Calculated properties

DFT-PBE predicts that monoclinic ordered Ta0.5Nb0.5O2 [No. 14] ((010) biaxial strain, ε = -0.5%) has an average DOS within approximately ±0.4 eV of the Fermi level of 0.442 states/eV per atom, an E_strained − E_unstrained of 0.547 meV atom⁻¹ and an average of the two in-plane principal stresses (tension taken as positive) of -1.245 GPa.
optB86b-vdW gives MnNiF4 [P4/nbm] (remark: doubtful) an average DOS within approximately ±0.4 eV of the Fermi level of 0.537 states/eV per atom and a degree of spin polarisation around E_F of 100 %.
LDA+SOC predicts that trigonal WTa3S7Se [No. 156] (remark: doubtful) has an average DOS within approximately ±0.4 eV of the Fermi level of 0.478 states/eV per atom.
DFT-r2SCAN gives orthorhombic Ga4CoTh [No. 63] (-3% axial strain in the [001] direction) (remark: doubtful: the k-mesh, or the interpolation on it, may be too coarse) an average DOS within approximately ±0.4 eV of the Fermi level of 0.384 states/eV per atom.
DFT-PBEsol gives monoclinic In8Ag3Ni [No. 5] (+1% axial strain along [001] at fixed cross-section) (remark: doubtful) an average DOS within approximately ±0.4 eV of the Fermi level of 0.382 states/eV per atom.
PBE+D3(BJ) predicts that trigonal Zn3Cu3OS5 [No. 156] has an average DOS within approximately ±0.4 eV of the Fermi level of 0.227 states/eV per atom.
optB88-vdW predicts that trigonal Ga2Co6NbHfTa2 [No. 156] has an average DOS within approximately ±0.4 eV of the Fermi level of 1.203 states/eV per atom.
DFT-PBEsol predicts that hexagonal ordered LaRu3Si0.5Ge1.5 [No. 187] ((0001) biaxial strain, ε = -1.2%) has an average DOS within approximately ±0.4 eV of the Fermi level of 0.887 states/eV per atom and an average of the two in-plane principal stresses (tension taken as positive) of -3.534 GPa.
DFT-r2SCAN predicts that rhombohedral Ta2Si4C5 [No. 166] (under an applied pressure of 4.5 GPa) has an average DOS within approximately ±0.4 eV of the Fermi level of 0.164 states/eV per atom.
DFT-PBEsol gives trigonal ScIn4SbAs5N [No. 156] an average DOS within approximately ±0.4 eV of the Fermi level of 0.176 states/eV per atom.
DFT-PBEsol gives orthorhombic Sr2LiGe3 [No. 58] (-2% axial strain in the [010] direction) an average DOS within approximately ±0.4 eV of the Fermi level of 0.250 states/eV per atom, an E_strained − E_unstrained of 2.493 meV atom⁻¹ and a uniaxial stress (tension positive) of -1.665 GPa.
r²SCAN+rVV10 predicts that TaWMo2Se8 [Cm] (remark: doubtful) has an average DOS within approximately ±0.4 eV of the Fermi level of 0.250 states/eV per atom.
DFT (LDA) predicts that hexagonal SnMo3Se8 [No. 187] (at the lattice parameters of Mo3SnS8) has an average DOS within approximately ±0.4 eV of the Fermi level of 0.205 states/eV per atom.
DFT-r2SCAN predicts that orthorhombic TiVHf2O8 [No. 21] (remark: doubtful) has an average DOS within approximately ±0.4 eV of the Fermi level of 0.260 states/eV per atom and a degree of spin polarisation around E_F of 99.53 %.
DFT (LDA) gives monoclinic Ni2CoFeB4 [No. 8] an average DOS within approximately ±0.4 eV of the Fermi level of 0.463 states/eV per atom, a degree of spin polarisation around E_F of -7.22 % and a maximum local spin moment of 1.227 Bohr magnetons.
DFT-PBE gives RuCoCu4Al6 [P2/m] an average DOS within approximately ±0.4 eV of the Fermi level of 0.433 states/eV per atom.